First-principles data

According to LC-ωPBE, a regular Si-O bond near the interface of SiO2 on GaN(1-100) (1.3 Å into the amorphous SiO2 from interface 1, total charge 0, reaction: among the atoms of Si-O + a free H atom, a step that forms O-H) (remark: one path at one site in one model; a more direct path may be much lower; not checked against measurements) has a forward barrier of 1.47 eV.